Calculated properties

## Nb3W4Mo (P4/mmm)
r2SCAN results
mean atomic volume: 17 Å³ per atom

## CaBi2SO3 (Cm)
LDA results
mean atomic volume: 20 Å³ per atom

## ZnAlGaSe3Te (P1)
PBEsol results
average high-frequency dielectric constant: 7.922
static refractive index n(0) averaged over directions: 2.815

## Hf2PdSb3 (P-4m2)
HSE06 results
mean atomic volume: 22 Å³ per atom

## RbNbSe3 (Cmc2_1), (001) in-plane biaxial strain of +1%
r²SCANh results
calculated VBM–CBM gap: 0.6 eV

## SrGeP2O8 (C2/m)
r2SCAN results
formation energy from the elements: -2.6 eV/atom

## Hg3ZnSe4 (R3m)
LDA results
remark: without LO-TO splitting
highest Γ-point phonon frequency: 223 cm-1

## Cs3RbNa2P2 (P3m1)
r2SCAN results
formation energy from the elements: -0.4 eV/atom

## cubic perovskite BaNbO3, at a pressure of 5 GPa
PET-OMAD-S (machine-learned potential) results
remark: without LO-TO splitting
highest Γ-point phonon frequency: 563 cm-1

## Y2WMo (P4mm)
r²SCAN+SOC results
formation energy from the elements: 0.2 eV/atom

## Sr2CdAu (Amm2)
PBEsol results
B_0: 33 GPa

## SiGe (P6_3mc)
TM results
mean atomic volume: 21 Å³ per atom

## Sc3N2 (R-3m)
r2SCAN results
cell length a: 3.208 angstrom
cell parameter along the c axis: 23.98 angstrom
D_calc: 3.796 g/cm3
average nearest-neighbor distance: 2.204 angstrom

## Ca4La4IrRu (I4/mmm)
PBEsol+DMFT results
calculated VBM–CBM gap: 0.0 eV

## KLiMgTe2 (Cm)
r2SCAN results
cell length a: 8.082 angstrom
lattice constant b: 4.669 angstrom
cell parameter along the c axis: 8.367 angstrom
D_calc: 3.424 g/cm3
average nearest-neighbor distance: 2.918 angstrom
mean separation ⟨d⟩ between magnesium and its 4 closest neighbors: 2.835 angstrom

## sodium metaborate (NaBO2) (I-42d)
SCAN+rVV10 results
formation energy from the elements: -2.5 eV/atom
experimental value: NaBO2 (R-3c): formation enthalpy -977 kJ/mol, or -2.531 eV/atom (298 K)